- Bi2S3Sb2Se3 (Pmc21), 2D slab, 1 layer: r2SCAN+D3(BJ)+SOC formation energy from the elements -0.2 eV per atom
- Ca4Au2Ge (R-3m): r²SCAN DOS near E_F (about ±0.2 eV) 0.291 states/eV per atom
- Ag2Au4Ca (I4/mmm): PET-OMat-S (machine-learned potential) softest optical mode frequency at q = 0 (negative if unstable) 39.63 cm⁻¹
- Pt2RhTi3 (P4/mmm): PET-OMAD-S (machine-learned potential) bulk modulus 191 GPa
- AlAs2Na3 (Ibam), neutral vacancy on the As sublattice, 48-atom cell: HISS calculated E_LUMO − E_HOMO 0.732 eV, net μ_spin per cell 1 μB, largest atomic spin magnetic moment 0.059 μB
- Sc2Si2O7 (P21/c): r²SCAN formation energy from the elements -3.5 eV per atom
- InSb3S6 (Cmc21): r2SCAN+D3(BJ) (remark: doubtful) average electron effective mass 0.75 m_e
- In5S8 (I-4m2), neutral S vacancy (3-fold site), 26-atom cell, S-rich: r2SCAN+D3(BJ)-ATM+SOC (remark: doubtful: it includes the strain energy of another functional's geometry) ΔE_f -0.8 eV